Simulation summary

bare Si(100), with buckled dimers (p(2×2)), recoil ejection of Si from the surface, kick 50° from the outward normal at a random open azimuth to the Si atom, which has 3 Si-Si bonds to the surface and is outermost, 1.18 nm² cell at 0 K by r2SCAN → mean length of its Si-Si bonds to the surface (before the kick) 2.37 Å